Calculated properties

CaGa₂Se₄ (calcium selenogallate) in I422, antisite calcium on the gallium sublattice by r2SCAN+rVV10 with HSE06 band edges (remark: further charges may be stable) -> emission width at 300 K (electron capture at charge 0) 0.38 eV
NdPS in Pnma, As on S's site, site 4c at 0.48 0.25 0.69 by r2SCAN with HSE06 band edges -> emission width at 300 K (hole capture at charge -1) 0.25 eV
CdC₄N₂H₄Cl₂ in C2/m, substitutional selenium on the chlorine site by r2SCAN+rVV10 with HSE06 band edges -> emission width at 300 K (hole capture at charge -1) 0.43 eV
Al₂MoO₆ in P4₂/mnm, hydrogen interstitial by r2SCAN with HSE06 band edges (remark: further charges may be stable) -> emission width at 300 K (hole capture at charge 0) 0.64 eV